Relaxed structures from a DFT study of La on Al's site next to La on Al's site in Al2O3 (R-3c)

They can include metastable forms and reference structures, such as a clean host or a free molecule. Learned potentials proposed many of the starting structures, and made any amorphous part.

A periodic cell (Al74La2O114, charge -1, net moment 1 μB), relaxed in r2SCAN:
190
Lattice="4.7594 10.9914 -4.332 7.1392 -9.6175 -4.332 -11.8986 -1.3739 -4.332" pbc="T T T"
O -0.736 -1.466 -11.938
O 1.658 0.112 -11.896
O -0.925 1.376 -11.939
Al -0.001 0.009 -11.069
Al -0.018 -2.722 -10.585
Al -2.374 1.38 -10.587
Al 2.356 1.395 -10.565
O -1.665 -2.853 -9.758
O 3.084 -2.817 -9.766
O -4.032 -1.264 -9.769
O 0.718 -1.252 -9.761
O -1.475 -0.025 -9.8
O 3.29 0.021 -9.75
O -4.034 1.256 -9.786
O 0.705 1.264 -9.757
O 5.482 1.264 -9.752
O -1.655 2.869 -9.774
O 3.136 2.866 -9.763
O -3.847 4.115 -9.768
O 0.926 4.107 -9.752
O -1.671 5.393 -9.786
O -1.639 -5.369 -9.724
O -3.832 -4.123 -9.732
O 0.858 -4.072 -9.73
O 5.464 -1.252 -9.739
Al -4.749 -5.495 -8.896
Al -0.006 -5.48 -8.896
Al -2.389 -1.374 -8.923
Al 2.366 -1.351 -8.91
Al 7.119 -1.331 -8.897
Al -4.774 2.737 -8.929
Al 4.764 2.75 -8.907
Al -2.379 6.856 -8.911
Al -0.015 2.745 -8.817
Al -4.722 -8.26 -8.383
Al -2.388 -4.123 -8.412
Al 2.317 -4.07 -8.416
Al -4.769 0.005 -8.439
Al -0.031 0.002 -8.43
Al 4.76 0.007 -8.433
Al 9.506 0.001 -8.419
Al -2.397 4.112 -8.429
Al 2.378 4.092 -8.422
Al -4.766 8.244 -8.406
O -0.85 1.441 -7.686
O -3.384 2.724 -7.679
O 1.532 2.684 -7.657
O -0.738 4.113 -7.678
O -0.928 -9.599 -7.577
O -3.094 -8.345 -7.553
O -5.49 -6.777 -7.609
O -0.737 -6.756 -7.58
O -3.302 -5.509 -7.582
O 1.377 -5.44 -7.56
O -5.479 -4.257 -7.592
O -0.764 -4.223 -7.561
O 4.036 -4.055 -7.623
O -3.119 -2.656 -7.59
O 1.638 -2.619 -7.573
O 6.43 -2.616 -7.573
O -5.667 -1.385 -7.594
O -0.924 -1.415 -7.629
O 8.608 -1.361 -7.559
O 3.839 -1.346 -7.593
O -3.132 -0.154 -7.63
O 1.655 -0.132 -7.611
O 6.406 -0.105 -7.583
O -5.543 1.487 -7.646
O 4.062 1.49 -7.595
O 8.794 1.497 -7.612
O 6.233 2.752 -7.604
O -5.503 4.03 -7.583
O 4.037 4.01 -7.58
O 8.8 4.01 -7.607
O -7.869 5.627 -7.579
O -3.126 5.603 -7.58
O 1.668 5.601 -7.597
O -5.698 6.88 -7.576
O -0.941 6.886 -7.596
O -3.135 8.116 -7.575
O 3.765 -6.317 -7.524
Al -2.492 1.341 -6.762
Al 2.424 1.337 -6.78
Al 7.146 1.378 -6.753
Al 0.007 5.541 -6.788
Al -7.135 -6.873 -6.739
Al -2.379 -6.869 -6.723
Al 2.269 -6.812 -6.704
Al -4.763 -2.773 -6.744
Al -0.009 -2.749 -6.74
Al 4.776 -2.677 -6.743
Al 9.535 -2.721 -6.716
Al -7.129 1.365 -6.742
Al -4.791 5.519 -6.74
Al 4.762 5.491 -6.732
Al -2.435 9.61 -6.744
Al 2.342 -9.671 -6.275
Al -0.04 -5.474 -6.252
Al -7.142 -1.395 -6.259
Al -2.383 -1.405 -6.285
Al 7.169 -1.375 -6.256
Al 4.761 2.743 -6.261
Al -4.76 2.75 -6.266
Al -2.394 6.887 -6.267
Al -4.761 -5.521 -6.244
Al 4.695 -5.42 -6.236
Al 2.399 -1.372 -6.249
Al -9.474 2.786 -6.245
Al 2.368 6.843 -6.246
Al 7.138 6.844 -6.25
La -0.095 2.721 -5.683
O -4.027 1.224 -5.572
O -2.262 2.843 -5.583
O 3.129 -8.128 -5.486
O 5.661 -6.885 -5.522
O -1.567 0.034 -5.546
O 3.272 0.047 -5.451
O 0.906 -6.857 -5.411
O -1.659 -5.613 -5.411
O 7.892 -5.602 -5.413
O -8.786 -4.036 -5.408
O -4.04 -4.04 -5.418
O 0.718 -4.036 -5.395
O 5.509 -4.015 -5.433
O -6.225 -2.772 -5.433
O -1.468 -2.771 -5.415
O 3.318 -2.746 -5.403
O 0.752 -1.582 -5.411
O -8.766 -1.508 -5.38
O -4.054 -1.545 -5.448
O 5.533 -1.509 -5.415
O -6.463 0.094 -5.419
O 1.186 0.975 -5.396
O -8.597 1.385 -5.421
O 5.698 1.372 -5.433
O -6.418 2.645 -5.412
O 3.109 2.63 -5.421
O 5.486 4.234 -5.431
O -4.183 4.338 -5.415
O 0.962 4.612 -5.375
O -1.439 5.521 -5.43
O 3.362 5.531 -5.396
O 5.505 6.771 -5.401
O 0.713 6.895 -5.433
O 3.112 8.354 -5.416
O 0.92 9.627 -5.362
O 3.079 -5.572 -5.336
Al 4.761 -8.241 -4.579
Al -2.395 -4.139 -4.571
Al -4.824 -0.076 -4.625
Al 0.053 -0.13 -4.571
Al 4.83 -0.028 -4.577
Al -2.549 4.296 -4.599
Al 4.759 8.243 -4.562
Al 2.368 -4.101 -4.548
Al -9.47 -0.003 -4.54
Al 2.489 4.161 -4.538
Al 2.384 -6.847 -4.076
Al -4.77 -2.751 -4.095
Al -0.003 -2.793 -4.091
Al 4.773 -2.768 -4.091
Al 2.45 1.26 -4.079
Al -7.133 1.388 -4.094
Al 4.79 5.529 -4.086
Al 0.058 5.576 -4.091
La -2.339 1.434 -3.671
O -0.893 4.055 -3.358
O -3.11 -2.922 -3.255
O -5.619 -1.315 -3.283
O -0.727 -1.272 -3.261
O -5.479 1.266 -3.255
O 1.714 2.884 -3.298
O 1.642 -5.393 -3.224
O -0.918 -4.132 -3.237
O 3.844 -4.125 -3.249
O 1.653 -2.895 -3.233
O 4.086 -1.3 -3.231
O -3.513 -0.374 -3.248
O 1.616 -0.149 -3.212
O -0.205 1.228 -3.16
O 4.061 1.242 -3.244
O 3.873 4.15 -3.237
O 1.682 5.42 -3.178
Al -2.382 -1.472 -2.389
Al 2.455 -1.456 -2.384
Al 0.125 2.788 -2.34
Al 0.137 -0.013 -1.886
O -1.638 -0.073 -1.175
O 0.942 -1.401 -1.051
O 0.79 1.501 -0.988
